Simulation summary

AgSr6N [C2/m, #12] by HSE06 => enthalpy of formation -0.2 eV per atom
ordered BaTe1.5S0.5 [P1, #1] by mBEEF => enthalpy of formation -1.5 eV per atom
BaMg2In2 [I4/mmm] by LDA (remark: doubtful: it includes the strain energy of another functional's geometry) => enthalpy of formation -0.4 eV per atom
Ti2WCu [Fm-3m] by PET-OMat-S (machine-learned potential) => enthalpy of formation 0.0 eV per atom
AlGa2Ni3 [P4/mmm, #123] by LDA => enthalpy of formation -0.5 eV per atom
MgCa2S3 [P-3m1, #164] by GGA-PBEsol => enthalpy of formation -1.9 eV per atom
Y2B3C [Imm2, #44] by GGA-PBEsol => enthalpy of formation -0.6 eV per atom
MgCd5S4Te2 [P3m1, #156] by LAK (remark: doubtful: it includes the strain energy of another functional's geometry) => enthalpy of formation -0.9 eV per atom